Computed values

Task: estimate the OFR2 result for the (101̄0) Nb₂V₃Fe surface (space group P6₃/mmc, no. 194) (slab thickness = 12.9 Å) (remark: doubtful: it includes the strain energy of another functional's geometry).
Answer: surface energy per unit area 2.89 J/m2

Task: estimate the r2SCAN result for the (112̄0) ε-Ni₃N surface (slab thickness = 9.1 Å).
Answer: surface energy per unit area 2.03 J/m2

Q: What does EAM (force field) give for the (1 1 0) Ta₅Cu surface (space group C2/m, no. 12) (slab thickness = 9.6 Å)?
A: The surface energy per unit area is 2.43 J/m2.

Task: estimate the r2SCAN result for the (1 0 1) Fe₅Co₄Ni surface (space group P4/m, no. 83) (slab thickness = 10.3 Å).
Answer: surface energy per unit area 2.76 J/m2

Q: What does HSE06 give for the (100) surface of Rb2PdH4 (space group P42/mnm) (8.7 Å film)?
A: The surface energy per unit area is 0.18 J/m2.

Q: What does LDA give for the (11-20) surface of MgHfAs2 (space group R-3m) (11.4 Å film) (remark: doubtful: it includes the strain energy of another functional's geometry)?
A: The surface energy per unit area is 1.24 J/m2.

Q: What does mBEEF give for the (1 1 0) Pt₄CuGa surface (space group C2/m, no. 12) (slab thickness = 10.8 Å) (remark: doubtful: it includes the strain energy of another functional's geometry)?
A: The surface energy per unit area is 1.66 J/m2.

Q: What does PET-MAD-S 1.6 (machine-learned potential) give for the (0 1 0) AgInTiS₃ surface (space group Cmcm, no. 63) (slab thickness = 22.7 Å)?
A: The surface energy per unit area is 0.45 J/m2.

Task: estimate the HSE06 result for the (101) surface of Cu2CoBr4 (space group I-42m) (9.9 Å film).
Answer: surface energy per unit area 0.07 J/m2

Task: estimate the optB88-vdW result for the (0 1 0) Sr₂CaIr surface (space group Pnma, no. 62) (slab thickness = 9.7 Å) (remark: doubtful: it includes the strain energy of another functional's geometry).
Answer: surface energy per unit area 0.47 J/m2

Task: estimate the r2SCAN+SOC result for the (0 1 0) Ga₂BP₃ surface (space group Cm, no. 8) (slab thickness = 10.9 Å) (remark: doubtful: it includes the strain energy of another functional's geometry).
Answer: surface energy per unit area 0.92 J/m2

Q: What does PBEsol give for the (1 0 0) Sc₃NiC₄ surface (space group Immm, no. 71) (slab thickness = 6.8 Å)?
A: The surface energy per unit area is 2.30 J/m2.

Q: What does r2SCAN+SOC give for the (1 0 0) MgLaSn surface (space group P4/nmm, no. 129) (slab thickness = 13.8 Å)?
A: The surface energy per unit area is 0.96 J/m2.

Task: estimate the LDA result for the (101) surface of Mg4AgGa5 (space group P4/mmm) (6.0 Å film) (remark: doubtful: it includes the strain energy of another functional's geometry).
Answer: surface energy per unit area 0.82 J/m2

Q: What does r2SCAN+D3(BJ) give for the (101̄0) Ti₆ZnAs₂ surface (space group P6̄2m, no. 189) (slab thickness = 5.9 Å)?
A: The surface energy per unit area is 2.47 J/m2.

Q: What does r2SCAN give for the (100) surface of Al4PAs2Sb (space group I-42m) (5.7 Å film)?
A: The surface energy per unit area is 0.53 J/m2.